Calculated properties

Within HSE06@PBE, SnSi₅C₆ (P3m1) (+2.4% biaxial (0001) strain at constant perpendicular cell length) is found to have a calculated smallest direct gap of 3.591 eV.

Within HSE06@PBE, cubic perovskite CaHfO3 (Pm-3m) is found to have a calculated smallest direct gap of 5.771 eV.